{"formula": "zinc-blende GeSi", "case": "substitutional K on the Si site", "xc": "DD-RSH-CAM", "minimum K–Ge interatomic distance in charge state +1 [Å]": 2.75, "K dopant offset from the lattice site at q = +1 [Å]": 1.27, "minimum K–Ge interatomic distance in charge state 0 [Å]": 2.76, "K dopant offset from the lattice site at q = 0 [Å]": 1.33, "minimum K–Ge interatomic distance in charge state -1 [Å]": 2.78, "K dopant offset from the lattice site at q = -1 [Å]": 1.36}
{"formula": "clean (110) surface of molybdenum", "case": "reaction SiH3(NiPr2) → SiH3* + NiPr2* (SiH3(NiPr2) = (diisopropylamino)silane) at a full inhibitor layer of butanethiol (bound by BuSH → C4H9S* + ½ H2; 5.9 per nm²), 1.54 nm² cell, gas at 10 Pa", "xc": "transition-state theory on rev-vdW-DF2//r2SCAN+rVV10", "remark": "not checked against measurements; a structure isn't fully relaxed; from a constrained structure, not a true saddle; the final products' energy is unknown; the inhibitors move aside, over an unknown barrier; with estimated vibrations", "log10 of the net rate per site in s⁻¹ at 150 °C, ignoring competing reactions": -70.7, "log10 of the net rate per site in s⁻¹ at 250 °C, ignoring competing reactions": -57.6, "log10 of the net rate per site in s⁻¹ at 350 °C, ignoring competing reactions": -48.5}